Simulation summary

- LaSc5Zn4 (space group P4/mmm), (101) surface plane, 13.1 Å film: r2SCAN meta-GGA γ_surf 1.43 J/m2